Computed values

crystal & space group & case & functional & result \\
\hline
tetragonal ScHfTi$_{2}$Sb$_{2}$ & I4mm & - & r2SCAN+SOC & density of electronic states g(E) within roughly 0.2 eV on either side of the Fermi level 0.743 states/eV per atom \\
WAlO4 & C2/m & - & HSE06 & calculated widest gap in the density of states around E$_{F}$ 2.335 eV; calculated energy separation between the highest filled and lowest empty states 2.335 eV \\
Al7P5As2 & Cm & neutral P-on-Al antisite (site 2 of 7), 42-atom cell & TM & net μ$_{spin}$ per cell 0.000 μ_B; highest spin magnetic moment among all atomic sites 0.000 μ_B \\
monoclinic ordered Hf$_{0.25}$Zr$_{0.75}$Si$_{2}$ & Cm & - & rSCAN & density of electronic states g(E) within roughly 0.4 eV on either side of the Fermi level 0.269 states/eV per atom \\